First-principles data

At the DFT-PBEsol level, RuCo4Ni (Amm2, No. 38) shows a magnetic moment per atom of 1.03 μ_B/atom.
According to DFT-r2SCAN, the (10-10) surface of Ru3Co2 (P-3m1) (9.1 Å film) has a magnetic moment per atom of 0.85 μ_B/atom.
At the DFT-PBEsol level, Ti5Fe4Rh (110) (P4/mmm, No. 123) (8.3 Å film) shows a magnetic moment per atom of 0.03 μ_B/atom.
At the DFT-r2SCAN level, SrMnF6 (11-20) (R-3m, No. 166) (10.7 Å film) shows a magnetic moment per atom of 0.38 μ_B/atom.